LAK predicts that GePd2Pt2Si3 [Pm, #6] (remark: doubtful: it includes the strain energy of another functional's geometry) has an energy of mixing from PdPtGe2 and PdPtSi2 in the Pmc21 structure of 3.474 meV/atom.